Relaxed structures from a DFT study of these cases:
- P on Si's site with added H near the interface of HfO2/SiO2 on Si0.75Ge0.25(001) strained to Si
- P on Si's site near the interface of HfO2/SiO2 on Si0.75Ge0.25(001) strained to Si

They can include metastable forms and reference structures, such as a clean host or a free molecule. Learned potentials proposed many of the starting structures, and made any amorphous part.

A periodic cell (Ge22H5Hf33O130PSi99, charge +2), relaxed in HSE06:
290
Lattice="10.8885 0 0 0 10.8885 0 1.0626 -0.3853 38.1647" pbc="T T T"
O 2.845 2.762 0.159
Si 4.058 3.847 0.22
O 8.323 8.138 0.207
Si 9.492 9.263 0.193
Si 1.598 1.741 0.332
Si 2.022 7.062 0.263
Si 4.078 9.408 0.276
Si 7.217 6.976 0.396
Si 7.511 1.789 0.471
Si 9.145 3.56 0.486
Si 0.271 8.134 1.478
Si 8.534 0.05 1.624
Ge 2.831 0.059 1.557
Si 5.683 2.745 1.601
Si 3.082 5.506 1.619
Ge 5.592 8.179 1.616
Ge 8.312 5.38 1.735
Ge 0.063 2.744 1.769
Si 9.854 6.771 2.932
Ge 7.015 9.622 2.942
Si 4.303 1.366 2.954
Ge 1.568 4.213 2.974
Si 1.519 9.516 2.968
Si 6.931 4.054 3.111
Si 4.335 6.812 3.09
Si 9.769 1.281 3.176
Ge 8.466 8.201 4.278
Si 5.632 0.034 4.385
Ge 2.927 2.744 4.354
Si 8.353 2.697 4.424
Si 0.221 5.491 4.433
Si 2.903 8.184 4.357
Si 5.617 5.42 4.457
Si 0.263 10.838 4.47
Si 7.279 6.588 5.571
Si 1.584 1.374 5.798
Si 6.974 1.371 5.756
Si 4.269 4.095 5.801
Si 9.769 4.058 5.765
Si 1.558 6.871 5.756
Si 9.748 9.523 5.785
Si 4.22 9.58 5.753
H 6.404 7.427 6.661
Ge 8.342 0.003 7.13
Si 2.943 0.073 7.18
Si 0.217 2.719 7.164
Ge 5.606 2.704 7.154
Si 8.472 5.412 7.188
Ge 2.875 5.469 7.156
Ge 11.061 8.148 7.177
Si 5.426 8.398 7.415
Si 9.715 1.379 8.539
Ge 6.968 4.137 8.53
Ge 1.547 9.585 8.536
Si 4.275 1.387 8.606
Si 1.522 4.106 8.584
P 4.243 6.818 8.604
Si 9.715 6.813 8.607
Si 7.02 9.602 8.658
Si 11.016 0.013 9.926
Si 2.929 2.8 9.921
Si 5.669 0.083 9.985
Ge 8.333 2.722 9.963
Si 5.616 5.498 9.955
Si 11.065 5.451 9.965
Ge 2.91 8.216 10.016
Si 8.355 8.182 9.97
Si 1.53 1.404 11.143
Si 9.681 4.118 11.305
Si 6.959 6.859 11.307
Si 4.388 9.574 11.32
Si 6.991 1.379 11.436
Si 4.274 4.136 11.366
Si 1.527 6.788 11.355
Si 9.682 9.558 11.37
Ge 2.928 0.105 12.513
Ge 11.036 2.66 12.563
Si 2.961 5.549 12.73
Ge 8.296 5.47 12.703
Si 11.075 8.19 12.693
Si 8.319 -0.014 12.815
Si 5.638 2.762 12.777
Ge 5.675 8.204 12.791
Ge 1.542 4.082 13.894
Si 1.624 9.597 13.885
Si 4.26 1.34 14.072
Si 9.748 1.321 14.082
Si 9.709 6.857 14.073
Si 6.954 4.113 14.186
Si 4.219 6.925 14.21
Ge 7.026 9.542 14.381
Si 2.618 2.511 15.244
Si 10.886 5.222 15.233
Si 0.522 0.173 15.312
Si 8.68 2.964 15.336
Si 3.24 8.784 15.365
Si 5.034 10.437 15.405
Si 5.817 5.768 15.479
O 1.546 1.377 15.705
Si 8.243 7.841 15.65
O 9.783 4.108 15.756
O 7.044 6.768 15.858
H 0.762 5.842 16.33
O 3.039 3.307 16.576
O 8.15 2.184 16.654
O 11.179 10.24 16.7
H 5.274 -0.005 16.804
O 2.459 8.659 16.815
O 5.096 5.426 16.882
O 8.9 8.07 17.12
Si 1.264 9.368 17.695
O 6.455 3.552 17.997
Si 2.569 3.383 18.133
O 10.033 5.91 18.143
Si 7.836 2.718 18.164
O 1.049 3.986 18.213
Si 5.303 4.647 18.288
Si 9.784 7.491 18.379
O 11.213 8.245 18.363
O 9.207 3.479 18.607
O 2.652 1.901 18.727
O 3.811 4.216 18.779
Si 10.485 4.49 18.813
O 1.958 10.275 18.823
O 7.421 1.512 19.118
O 5.949 5.557 19.447
Si 2.052 0.761 19.693
O 9.003 7.739 19.788
O 11.437 1.261 20.044
O 6.649 10.073 20.121
Si 7.512 0.543 20.407
O 10.7 4.72 20.374
O 9.111 0.267 20.566
O 2.924 0.578 21.022
Si 6.378 5.186 20.974
Si 10.367 1.027 21.211
O 7.815 4.522 21.23
Si 9.186 7.986 21.391
Hf 5.984 8.802 21.465
O 5.266 4.163 21.589
O 6.375 6.662 21.657
O 10.359 8.94 21.745
O 7.063 1.2 21.797
O 3.237 5.758 21.824
O 10.015 2.412 22.047
Hf 9.696 4.457 22.002
O 4.143 8.224 22.022
O 9.3 6.571 22.225
O 7.845 8.567 22.2
O 2.848 3.144 22.326
O 1.549 7.705 22.301
Si 3.876 4.37 22.355
O 11.009 0.27 22.489
Si 3.008 7.189 22.525
O 5.392 10.265 22.736
Hf 3.135 1.034 22.945
O 11.269 4.804 23.303
Hf 0.689 9.231 23.282
O 2.581 9.957 23.435
Hf 7.566 6.641 23.493
Hf 6.57 0.845 23.692
O 4.886 1.941 23.738
O 1.571 1.815 23.868
O 3.829 4.603 24.006
O 6.461 5.012 23.98
Hf 10.424 1.538 24.11
O 8.845 4.862 24.096
O 8.395 1.984 24.158
O 3.341 7.214 24.197
O 5.869 7.611 24.199
Hf 1.834 3.826 24.331
Hf 4.429 9.194 24.288
O 11.454 7.823 24.812
Hf 10.417 6.028 24.888
O 8.723 7.437 24.942
O 10.634 10.607 24.89
Hf 5.031 5.917 25.146
O 6.21 10.151 25.051
O 3.701 0.329 25.218
Hf 7.488 3.606 25.173
O 10.995 3.062 25.412
O 1.368 5.479 25.611
O 6.567 1.673 25.689
Hf 4.529 2.188 25.869
O 2.703 3.001 26.045
O 5.574 4.006 26.087
Hf 2.145 7.312 26.163
O 3.699 8.77 26.183
O 6.691 6.26 26.483
O 3.745 6.023 26.665
O 8.603 9.759 26.677
O 9.778 5.986 26.763
Hf 6.82 -0.257 26.912
Hf 8.293 7.574 26.941
Hf 10.52 10.422 26.941
O 1.449 0.768 27.017
O 1.27 9.113 27.027
O 7.976 3.743 27.069
Hf 3.01 10.466 27.065
O 9.923 1.45 27.196
Hf 0.927 2.705 27.309
O 4.68 0.89 27.506
O 6.506 8.806 27.719
Hf 6.501 4.909 28.051
O 1.925 6.886 28.221
O 9.967 7.92 28.18
O 7.253 1.125 28.341
O 10.377 3.901 28.363
Hf 8.863 2.486 28.531
O 2.234 3.772 28.477
O 4.899 3.663 28.622
Hf 3.366 5.46 28.641
O 8.017 6.159 28.704
Hf 9.949 5.847 28.895
O 5.207 6.383 29.002
O 2.762 9.7 29.024
O 10.615 10.316 29.025
Hf 0.824 8.5 29.125
Hf 5.587 1.868 29.35
O 0.916 1.855 29.525
Hf 5.77 8.317 29.544
O 7.287 3.45 29.567
O 5.392 10.458 29.797
O 3.728 1.49 30.067
O 11.053 6.928 30.276
O 9.254 1.852 30.427
Hf 2.354 2.954 30.353
O 2.888 5.095 30.533
O 7.379 8.2 30.537
Hf 10.886 0.472 30.733
Hf 3.599 10.345 30.67
O 9.535 4.622 30.927
O 0.908 9.344 31.038
O 4.411 8.462 31.057
O 5.857 2.466 31.407
Hf 7.923 3.217 31.545
O 1.945 0.829 31.768
O 1.069 3.671 31.824
Si 10.586 4.475 32.129
Si 7.713 8.399 32.098
O 3.515 3.376 32.219
O 7.079 4.899 32.256
Hf 11.158 7.844 32.276
O 9.883 0.077 32.437
O 2.398 7.198 32.421
O 9.171 7.842 32.376
O 7.46 9.943 32.482
Hf 2.516 5.173 32.597
Si 4.829 2.581 32.666
O 7.824 1.701 32.818
O 11.24 5.794 32.776
O 6.511 7.576 32.919
O 3.224 9.826 32.864
Si 8.415 0.233 33.076
Si 2.746 0.456 33.147
O 4.248 1.116 33.072
O 4.737 5.936 33.109
Hf 4.063 7.939 33.1
Si 6.383 5.927 33.246
O 9.796 3.562 33.253
O 5.428 3.294 34.013
O 11.208 8.679 34.096
O 1.928 0.763 34.475
O 2.435 5.178 34.575
O 8.277 0.039 34.708
O 7.194 5.83 34.67
Si 9.996 3.408 34.894
O 3.432 7.596 34.982
O 11.518 2.863 35.275
O 9.281 7.435 35.439
O 3.497 2.505 35.537
O 8.819 2.474 35.461
Si 5.118 2.762 35.523
O 9.637 4.876 35.462
Si 10.779 8.104 35.516
Si 1.963 1.932 35.593
Si 8.498 6.033 35.611
Si 2.458 6.433 35.575
Si 7.819 1.215 35.7
O 6.209 1.548 35.681
O 11.851 6.969 35.93
O 5.45 3.746 36.799
O 10.814 9.184 36.781
O 1.871 1.234 37.066
O 2.882 5.853 37.057
O 7.879 5.97 37.127
O 8.118 0.741 37.221
H 5.804 9.611 37.253
H 10.731 3.639 37.358
O 4.026 7.93 37.989

A periodic cell (Ge22H5Hf33O130PSi99, charge +2), relaxed in HSE06:
290
Lattice="10.8885 0 0 0 10.8885 0 1.0626 -0.3853 38.1647" pbc="T T T"
O 2.85 2.764 0.15
Si 4.061 3.852 0.216
O 8.315 8.14 0.194
Si 9.487 9.263 0.193
Si 1.602 1.743 0.326
Si 2.002 7.062 0.274
Si 4.069 9.401 0.272
Si 7.215 6.974 0.393
Si 7.508 1.797 0.479
Si 9.143 3.566 0.488
Si 0.249 8.131 1.497
Si 8.529 0.049 1.622
Ge 2.833 0.062 1.551
Si 5.686 2.765 1.612
Si 3.089 5.512 1.613
Ge 5.585 8.17 1.608
Ge 8.311 5.384 1.739
Ge 0.066 2.746 1.76
Si 4.303 1.372 2.945
Ge 7.021 9.605 2.934
Ge 1.572 4.216 2.957
Si 9.816 6.788 2.963
Si 1.519 9.52 2.962
Si 6.921 4.083 3.127
Si 4.336 6.807 3.097
Si 9.77 1.285 3.167
Ge 2.924 2.746 4.343
Ge 8.394 8.166 4.336
Si 5.616 0.006 4.351
Si 8.351 2.708 4.407
Si 0.238 5.504 4.41
Si 2.915 8.201 4.352
Si 5.656 5.474 4.49
Si 0.261 10.839 4.461
Si 6.988 1.327 5.705
Si 9.777 4.082 5.727
Si 1.572 6.874 5.746
Si 1.591 1.368 5.787
Si 4.272 4.121 5.765
Si 7.027 6.819 5.815
Si 4.273 9.537 5.767
Si 9.739 9.517 5.759
Ge 8.351 -0.01 7.122
Ge 5.561 2.636 7.07
Si 0.217 2.729 7.142
Si 8.491 5.508 7.095
Si 2.965 0.05 7.152
Ge 2.886 5.468 7.154
Ge 11.056 8.146 7.159
Si 5.655 8.194 7.179
Ge 7.259 3.846 8.249
Si 9.752 1.349 8.514
P 4.255 6.879 8.543
Ge 1.55 9.585 8.512
Si 4.278 1.36 8.599
Si 1.526 4.103 8.565
Si 9.728 6.804 8.61
Si 7.001 9.542 8.577
H 6.235 4.939 9.044
Si 5.685 0.035 9.937
Si 11.035 -0.002 9.918
Si 2.925 2.788 9.896
Si 8.366 8.202 9.937
Ge 8.4 2.654 10
Si 11.083 5.448 9.955
Ge 2.916 8.231 9.98
Si 5.425 5.689 10.123
Si 1.529 1.405 11.138
Si 9.692 4.136 11.303
Si 1.543 6.796 11.335
Si 6.992 6.915 11.334
Si 4.383 9.579 11.305
Si 6.975 1.338 11.415
Si 4.228 4.104 11.395
Si 9.685 9.557 11.361
Ge 2.929 0.108 12.507
Ge 11.034 2.664 12.561
Ge 8.292 5.468 12.704
Si 2.942 5.555 12.745
Si 11.082 8.188 12.679
Si 8.321 -0.02 12.814
Si 5.647 2.747 12.768
Ge 5.667 8.233 12.804
Ge 1.53 4.081 13.906
Si 1.628 9.595 13.878
Si 4.259 1.339 14.068
Si 9.749 1.321 14.078
Si 9.713 6.861 14.066
Si 6.951 4.105 14.181
Si 4.222 6.926 14.212
Ge 7.03 9.553 14.397
Si 2.62 2.51 15.245
Si 10.875 5.224 15.239
Si 0.525 0.169 15.306
Si 8.678 2.958 15.336
Si 3.24 8.787 15.366
Si 5.032 10.444 15.413
Si 5.817 5.763 15.476
Si 8.246 7.839 15.649
O 1.55 1.371 15.699
O 9.769 4.112 15.757
O 7.052 6.757 15.844
H 0.751 5.848 16.334
O 3.041 3.303 16.577
O 8.147 2.179 16.653
O 11.178 10.237 16.694
H 5.26 0.011 16.811
O 2.457 8.659 16.813
O 5.101 5.424 16.881
O 8.9 8.062 17.119
Si 1.262 9.368 17.695
O 6.456 3.55 17.994
Si 2.569 3.381 18.135
O 10.033 5.907 18.146
Si 7.835 2.714 18.165
O 1.05 3.985 18.21
Si 5.305 4.646 18.289
Si 9.783 7.488 18.381
O 11.212 8.243 18.36
O 9.208 3.475 18.603
O 2.652 1.9 18.73
O 3.812 4.216 18.776
Si 10.485 4.486 18.816
O 1.955 10.277 18.82
O 7.419 1.509 19.118
O 5.952 5.556 19.446
Si 2.052 0.76 19.696
O 9.002 7.739 19.787
O 11.436 1.26 20.046
O 6.649 10.07 20.122
Si 7.511 0.54 20.408
O 10.701 4.714 20.375
O 9.111 0.266 20.565
O 2.924 0.575 21.023
Si 6.381 5.186 20.975
Si 10.366 1.026 21.213
O 7.818 4.519 21.226
Si 9.187 7.986 21.392
Hf 5.985 8.802 21.47
O 5.267 4.164 21.587
O 6.38 6.662 21.656
O 10.362 8.937 21.742
O 7.063 1.198 21.798
O 3.237 5.755 21.823
O 10.015 2.41 22.048
Hf 9.697 4.455 22.006
O 4.142 8.221 22.013
O 9.3 6.57 22.223
O 7.848 8.567 22.202
O 2.852 3.141 22.326
O 1.549 7.702 22.301
Si 3.878 4.369 22.355
O 11.006 0.268 22.491
Si 3.009 7.188 22.523
O 5.39 10.266 22.739
Hf 3.138 1.032 22.948
O 11.271 4.802 23.303
Hf 0.69 9.228 23.283
O 2.582 9.955 23.435
Hf 7.569 6.642 23.495
Hf 6.571 0.844 23.695
O 4.888 1.941 23.74
O 1.572 1.813 23.867
O 3.831 4.603 24.006
O 6.464 5.012 23.978
Hf 10.425 1.535 24.114
O 8.847 4.861 24.095
O 8.396 1.983 24.158
O 3.344 7.214 24.195
O 5.87 7.613 24.196
Hf 1.836 3.825 24.332
Hf 4.429 9.195 24.292
O 11.456 7.821 24.812
Hf 10.42 6.026 24.891
O 8.727 7.436 24.943
O 10.636 10.604 24.891
Hf 5.033 5.916 25.146
O 6.211 10.15 25.053
O 3.702 0.327 25.217
Hf 7.488 3.605 25.173
O 10.997 3.062 25.412
O 1.37 5.478 25.611
O 6.569 1.672 25.69
Hf 4.532 2.187 25.872
O 2.705 2.999 26.044
O 5.576 4.005 26.084
Hf 2.147 7.31 26.165
O 3.701 8.769 26.185
O 6.694 6.259 26.481
O 3.747 6.023 26.664
O 8.604 9.758 26.678
O 9.781 5.984 26.764
Hf 6.82 -0.259 26.916
Hf 8.295 7.573 26.943
Hf 10.521 10.42 26.944
O 1.45 0.767 27.016
O 1.272 9.111 27.028
O 7.978 3.743 27.068
Hf 3.011 10.464 27.068
O 9.924 1.449 27.195
Hf 0.929 2.704 27.312
O 4.683 0.887 27.505
O 6.508 8.804 27.719
Hf 6.503 4.909 28.052
O 1.928 6.886 28.222
O 9.969 7.919 28.18
O 7.255 1.124 28.341
O 10.379 3.9 28.362
Hf 8.865 2.486 28.532
O 2.237 3.771 28.476
O 4.903 3.661 28.618
Hf 3.368 5.459 28.643
O 8.018 6.16 28.703
Hf 9.951 5.846 28.899
O 5.21 6.381 29.002
O 2.763 9.7 29.025
O 10.616 10.316 29.026
Hf 0.826 8.499 29.127
Hf 5.59 1.868 29.351
O 0.917 1.854 29.522
Hf 5.772 8.315 29.546
O 7.29 3.45 29.566
O 5.395 10.457 29.796
O 3.731 1.489 30.064
O 11.056 6.926 30.275
O 9.257 1.853 30.427
Hf 2.356 2.953 30.354
O 2.891 5.093 30.533
O 7.382 8.202 30.537
Hf 10.888 0.471 30.734
Hf 3.603 10.344 30.67
O 9.538 4.624 30.922
O 0.906 9.343 31.038
O 4.413 8.461 31.056
O 5.859 2.467 31.404
Hf 7.926 3.217 31.547
O 1.947 0.829 31.765
O 1.069 3.67 31.822
Si 10.588 4.474 32.126
Si 7.715 8.397 32.1
O 3.516 3.374 32.218
O 7.08 4.899 32.252
Hf 11.16 7.843 32.279
O 9.884 0.079 32.438
O 2.4 7.197 32.422
O 9.172 7.838 32.375
O 7.463 9.94 32.487
Hf 2.518 5.171 32.6
Si 4.831 2.58 32.664
O 7.823 1.698 32.816
O 11.242 5.792 32.775
O 6.511 7.575 32.918
O 3.225 9.825 32.863
Si 8.417 0.232 33.08
Si 2.749 0.456 33.145
O 4.251 1.113 33.066
O 4.737 5.935 33.107
Hf 4.064 7.938 33.104
O 9.793 3.561 33.246
Si 6.384 5.926 33.244
O 5.43 3.295 34.009
O 11.206 8.683 34.095
O 1.929 0.764 34.471
O 2.438 5.178 34.577
O 8.279 0.043 34.711
O 7.195 5.829 34.666
Si 9.996 3.409 34.889
O 3.434 7.594 34.983
O 11.517 2.864 35.266
O 9.279 7.437 35.435
O 3.497 2.508 35.529
O 8.817 2.477 35.456
Si 5.119 2.764 35.52
O 9.64 4.879 35.451
Si 10.777 8.106 35.516
Si 1.964 1.935 35.588
Si 8.499 6.033 35.609
Si 2.456 6.432 35.579
Si 7.818 1.219 35.702
O 6.208 1.548 35.676
O 11.848 6.968 35.922
O 5.452 3.749 36.794
O 10.816 9.184 36.78
O 1.873 1.237 37.06
O 2.87 5.855 37.063
O 7.883 5.962 37.123
O 8.112 0.754 37.226
H 5.787 9.595 37.24
H 10.722 3.643 37.356
O 3.993 7.94 38

A periodic cell (Ge22H5Hf33O130PSi99, charge +1, net moment 1 μB), relaxed in HSE06:
290
Lattice="10.8885 0 0 0 10.8885 0 1.0626 -0.3853 38.1647" pbc="T T T"
O 2.866 2.788 0.121
Si 4.065 3.892 0.214
O 8.339 8.166 0.174
Si 9.505 9.295 0.194
Si 1.62 1.768 0.333
Si 2.036 7.095 0.275
Si 4.104 9.425 0.279
Si 7.238 7.004 0.407
Si 7.523 1.831 0.485
Si 9.163 3.593 0.496
Ge 2.858 0.087 1.55
Si 0.287 8.169 1.478
Si 8.546 0.083 1.622
Si 5.705 2.828 1.592
Si 3.087 5.535 1.629
Ge 5.613 8.204 1.629
Ge 8.339 5.415 1.746
Ge 0.087 2.773 1.771
Si 4.322 1.44 2.914
Si 9.878 6.813 2.938
Ge 7.049 9.648 2.946
Ge 1.576 4.241 2.993
Si 1.543 9.545 2.965
Si 6.935 4.122 3.136
Si 4.355 6.827 3.1
Si 9.784 1.313 3.177
Si 5.649 0.114 4.319
Ge 8.472 8.197 4.286
Si 8.365 2.742 4.419
Ge 2.949 2.772 4.36
Si 0.234 5.528 4.448
Si 2.941 8.223 4.356
Si 0.284 -0.025 4.462
Si 5.67 5.509 4.51
Si 6.999 1.395 5.743
Si 7.126 6.861 5.744
Si 4.305 9.641 5.683
Si 1.604 1.385 5.802
Si 4.301 4.128 5.794
Si 9.744 4.117 5.781
Si 1.595 6.896 5.767
Si 9.768 9.54 5.762
Si 5.865 8.421 6.922
Ge 8.389 0.034 7.117
Ge 5.617 2.71 7.147
Si 2.985 0.052 7.154
Si 11.084 2.723 7.15
Ge 2.833 5.404 7.166
Si 8.41 5.496 7.164
Ge 11.06 8.15 7.171
H 4.936 7.446 7.864
Si 9.741 1.377 8.536
Ge 6.98 4.141 8.525
Ge 1.582 9.559 8.519
Si 4.289 1.37 8.59
Si 1.494 4.056 8.584
Si 9.719 6.798 8.604
Si 7.052 9.583 8.559
P 4.018 6.512 8.873
Si 5.681 0.021 9.925
Si 11.031 -0.021 9.911
Si 2.929 2.761 9.916
Si 8.343 8.172 9.934
Ge 8.331 2.699 9.95
Si 5.597 5.38 10.033
Si 11.06 5.429 9.962
Ge 2.871 8.17 10.058
Si 1.532 1.366 11.143
Si 9.674 4.093 11.299
Si 6.949 6.833 11.285
Si 4.395 9.538 11.296
Si 6.979 1.327 11.405
Si 4.265 4.042 11.421
Si 1.492 6.759 11.389
Si 9.674 9.524 11.354
Ge 2.938 0.065 12.507
Ge 11.032 2.632 12.553
Ge 8.286 5.448 12.69
Si 2.952 5.507 12.73
Si 11.042 8.16 12.713
Si 8.316 -0.044 12.798
Si 5.636 2.678 12.802
Ge 5.669 8.169 12.779
Ge 1.534 4.045 13.898
Si 1.621 9.563 13.881
Si 4.256 1.28 14.096
Si 9.742 1.291 14.072
Si 9.688 6.821 14.085
Si 6.951 4.077 14.173
Si 4.212 6.885 14.201
Ge 7.021 9.506 14.367
Si 2.612 2.472 15.243
Si 10.878 5.188 15.232
Si 0.52 0.145 15.302
Si 8.678 2.938 15.326
Si 3.231 8.739 15.362
Si 5.03 10.378 15.415
Si 5.811 5.732 15.467
Si 8.225 7.807 15.649
O 1.533 1.35 15.725
O 9.781 4.074 15.774
O 7.025 6.736 15.881
H 0.751 5.809 16.331
O 3.037 3.273 16.579
O 8.143 2.166 16.655
O 11.171 10.21 16.696
H 5.27 -0.079 16.82
O 2.451 8.623 16.822
O 5.088 5.382 16.876
O 8.881 8.044 17.127
Si 1.256 9.34 17.686
O 6.455 3.529 18.027
Si 2.567 3.357 18.128
Si 7.837 2.695 18.16
O 1.049 3.963 18.223
O 10.023 5.889 18.156
Si 5.296 4.623 18.285
Si 9.772 7.472 18.374
O 11.202 8.225 18.37
O 9.207 3.452 18.621
O 2.647 1.878 18.736
O 3.808 4.188 18.785
Si 10.483 4.467 18.811
O 1.944 10.248 18.825
O 7.431 1.484 19.116
O 5.933 5.544 19.447
Si 2.041 0.735 19.687
O 8.998 7.723 19.793
O 11.427 1.24 20.046
O 6.644 10.058 20.129
Si 7.508 0.528 20.408
O 10.697 4.699 20.376
O 9.103 0.244 20.59
O 2.908 0.558 21.026
Si 6.369 5.174 20.968
Si 10.363 1.012 21.216
O 7.809 4.515 21.235
Si 9.182 7.972 21.391
Hf 5.98 8.785 21.465
O 5.262 4.152 21.594
O 6.367 6.648 21.658
O 7.052 1.193 21.795
O 3.232 5.749 21.829
O 10.351 8.928 21.758
Hf 9.692 4.445 21.997
O 4.136 8.216 22.027
O 10.012 2.398 22.052
O 9.3 6.559 22.23
O 7.84 8.549 22.203
O 2.841 3.135 22.328
O 1.543 7.694 22.309
Si 3.871 4.36 22.356
O 11.011 0.261 22.496
Si 3.003 7.179 22.529
O 5.392 10.252 22.738
Hf 3.126 1.024 22.94
O 11.262 4.793 23.306
Hf 0.684 9.223 23.287
O 2.578 9.948 23.442
Hf 7.563 6.628 23.491
Hf 6.564 0.837 23.688
O 4.879 1.93 23.735
O 1.568 1.807 23.873
O 3.825 4.592 24.009
O 6.456 5.001 23.983
Hf 10.421 1.531 24.113
O 8.84 4.854 24.103
O 8.391 1.974 24.16
O 3.337 7.204 24.201
O 5.864 7.602 24.199
Hf 1.828 3.819 24.334
Hf 4.427 9.186 24.29
O 11.448 7.818 24.818
Hf 10.412 6.022 24.888
O 8.717 7.431 24.941
O 10.63 10.601 24.896
Hf 5.027 5.909 25.148
O 6.205 10.145 25.054
O 3.697 0.323 25.221
Hf 7.483 3.598 25.174
O 10.992 3.055 25.416
O 1.363 5.474 25.611
O 6.561 1.668 25.687
Hf 4.524 2.182 25.866
O 2.699 2.996 26.048
O 5.57 4 26.09
Hf 2.142 7.307 26.168
O 3.695 8.765 26.185
O 6.687 6.26 26.484
O 3.741 6.018 26.667
O 8.597 9.759 26.678
O 9.777 5.987 26.764
Hf 6.814 -0.255 26.914
Hf 8.291 7.573 26.94
Hf 10.515 10.418 26.949
O 1.446 0.765 27.019
O 1.269 9.111 27.03
O 7.974 3.744 27.068
Hf 3.007 10.462 27.067
O 9.92 1.447 27.201
Hf 0.927 2.703 27.317
O 4.679 0.89 27.505
O 6.499 8.81 27.72
Hf 6.501 4.911 28.055
O 1.926 6.888 28.224
O 9.966 7.925 28.176
O 7.25 1.13 28.34
O 10.376 3.904 28.36
Hf 8.863 2.489 28.535
O 2.234 3.775 28.479
O 4.899 3.671 28.628
Hf 3.368 5.461 28.649
O 8.017 6.166 28.703
Hf 9.95 5.85 28.9
O 5.208 6.388 29.004
O 2.763 9.704 29.027
O 10.613 10.319 29.03
Hf 0.824 8.503 29.13
Hf 5.587 1.873 29.356
O 0.916 1.859 29.522
Hf 5.768 8.324 29.549
O 7.29 3.458 29.567
O 5.394 10.469 29.802
O 3.726 1.496 30.062
O 11.054 6.932 30.272
O 9.258 1.86 30.427
Hf 2.353 2.961 30.359
O 2.887 5.099 30.535
O 7.379 8.213 30.537
Hf 10.887 0.477 30.739
Hf 3.599 10.353 30.675
O 9.539 4.635 30.916
O 0.907 9.351 31.04
O 4.409 8.471 31.055
O 5.855 2.482 31.402
Hf 7.925 3.23 31.551
O 1.945 0.838 31.766
O 1.065 3.677 31.824
Si 10.585 4.485 32.125
Si 7.716 8.407 32.101
O 3.512 3.381 32.22
O 7.081 4.913 32.253
Hf 11.162 7.854 32.288
O 9.881 0.091 32.441
O 2.401 7.204 32.419
O 9.174 7.847 32.367
O 7.466 9.949 32.488
Hf 2.516 5.179 32.61
Si 4.83 2.591 32.667
O 7.818 1.706 32.805
O 11.243 5.802 32.772
O 6.512 7.585 32.918
O 3.222 9.834 32.86
Si 8.414 0.244 33.086
Si 2.748 0.466 33.15
O 4.252 1.119 33.055
O 4.74 5.946 33.11
Hf 4.064 7.946 33.11
O 9.784 3.576 33.242
Si 6.387 5.937 33.253
O 5.434 3.307 34.005
O 11.207 8.699 34.09
O 1.931 0.777 34.473
O 2.441 5.198 34.579
O 8.27 0.063 34.713
O 7.199 5.845 34.67
Si 9.995 3.427 34.891
O 3.429 7.612 34.976
O 11.518 2.878 35.251
O 8.812 2.497 35.441
O 9.643 4.9 35.444
O 9.281 7.457 35.422
O 3.496 2.529 35.508
Si 5.118 2.79 35.526
Si 10.778 8.128 35.52
Si 1.966 1.951 35.593
Si 8.503 6.054 35.62
Si 2.457 6.451 35.588
Si 7.816 1.24 35.713
O 6.207 1.572 35.679
O 11.846 6.982 35.91
O 5.446 3.791 36.78
O 10.827 9.21 36.77
O 1.881 1.262 37.062
O 2.881 5.884 37.063
O 7.895 5.992 37.13
O 8.125 0.781 37.227
H 5.827 9.624 37.251
H 10.733 3.662 37.355
O 4.056 7.945 37.975
